Calculated properties

Calculations on TiN(001)/m-ZrO2(010)/TiN(001) stack with 5.5 excess O nm⁻² and an interstitial H (at a distance of 4.5 Å from the surface atomic plane of the electrode at interface 1, within monoclinic ZrO2, areal concentration 9.2×10¹³ cm⁻²) with HSE (remark: one site in one model; only its sign was checked against measurements) yield an electron barrier shift (positive for an increase in effective work function) of -0.22 eV.
With r²SCAN+rVV10, we obtain for rutile TiO2 with 2 Ti replaced by Bi and 1 oxygen vacancy in a supercell of 16 formula units (most stable of the configurations tested, unstressed, monoclinic Cm) (remark: not checked against measurements; the rutile cell can't hold a distortion that may lower it) a relative contribution of O orbitals to the VB edge of 0.62, a relative contribution of Bi orbitals to the VB edge of 0.25, a relative contribution of Ti orbitals to the VB edge of 0.13, a relative contribution of Ti orbitals to the CB edge of 0.89 and a relative contribution of O orbitals to the CB edge of 0.06.